| formula | space group | case | method | largest local d moment surviving at long times in the paramagnet [μ_B] | max. d-shell μ_inst [μ_B] |
|---|---|---|---|---|---|
| hexagonal GaAuCr4C2 | No. 187 | neutral Cr monovacancy (site 2 of 2), simulation box of 32 atoms | PBEsol+DMFT | 0.658 | 2.089 |
| cubic GaRuCrV | No. 216 | (110) facet, 6.3-Å-thick slab | PBEsol+DMFT | 3.731 | 3.933 |